First-principles data

Within PBEsol + Boltzmann transport with a constant mean free path, Nb6Zn7 (R-3m) (r2SCAN structure) (remark: the same calculation in r2SCAN missed its lab check) is found to have a n_H(295 K) from the magnitude of the mean Hall coefficient of 1.78 ×10²² cm⁻³ and a Hall mobility per nanometre of carrier mean free path (T = 295 K) of 1.20 cm2/V·s.
tetragonal Cu1 Hf2 Sb3 (P4̄m2, #115) (r2SCAN structure) was studied in HSE06 + Boltzmann transport with a constant mean free path (remark: the same calculation in r2SCAN missed its lab check; so anisotropic that a polycrystal's value can lie far from the mean), where its n_H(295 K) from the magnitude of the mean Hall coefficient equals 2.02 ×10²² cm⁻³ and its Hall mobility per nanometre of carrier mean free path (T = 295 K) equals 1.46 cm2/V·s.